DFT results

Crystal & Symmetry & System & Method & Computed lowest direct band-gap energy E$_{dir}$ [eV] \\
\hline
GeSiO4 & Cmmm & - & HSE06 & 4.701 \\
In$_5$SbSe$_9$ & - & nanosheet & HSE06@PBE & 1.563 \\
SrBaF$_4$ & P4/nmm & biaxial ε$_∥$ = +0.5%, (001) plane & HSE06@PBE & 8.961 \\
Li$_5$Cl$_4$Br & I4/mmm & under an applied pressure of 4 GPa & HSE03 & 7.230 \\